Crystal, Symmetry, Case, Theory, Volume per atom [Å³/atom]
MgIn2SnAs4, I-42m, -, HSE06, 28
Mo4InB2P, P-6m2, -, MACE-MPA-0 (machine-learned potential), 14
V6Mo, R-3, -3% (0001) biaxial strain, PBEsol, 13
ordered Ti3In0.5Ga0.5, P-6m2, -, SCAN+rVV10, 17
V5Mo3, P4/mmm, -, PBEsol, 14
RuPd5GeSi2, Amm2, -, SOGGA11, 15
NiAgAl2, Fm-3m, -, PBEsol, 14
Ba4BiAs3O10, P1, -, SevenNet-0+D3(BJ) (machine-learned potential), 18
Ca2Co3Ag, R-3m, -, MACE-MPA-0 (machine-learned potential), 17
ordered HgS0.5Se0.25Te0.25, P3m1, -, r2SCAN, 29
ScNaTe2, P-421m, -, LDA, 27
LaScGa2, P4/mmm, -, r2SCAN, 22